dissociative electron ionisation of isolated SiF₃(OH) (products: SiF₃, OH⁺, 2 e⁻)
functional: CCSD(T)//ωB97X-D3(BJ)
remark: not checked against measurements
reaction threshold energy from thermochemistry at 0 K: 18.93 eV

MoOF₄(ads) → MoOF₃(ads) + F(ads) on the Mo(110) surface
functional: harmonic transition-state theory on rev-vdW-DF2
remark: this method missed its lab check on barriers; it probably has a faster way to split
base-10 logarithm of the forward reaction rate constant in s⁻¹ at 200 °C: 10.6
base-10 logarithm of the forward reaction rate constant in s⁻¹ at 300 °C: 10.9
base-10 logarithm of the forward reaction rate constant in s⁻¹ at 400 °C: 11.2
log10 of the reverse rate constant in s⁻¹ at 300 °C, per site at unit coverages: 5.2
log10 of the reactive sticking probability at 300 °C: 0.0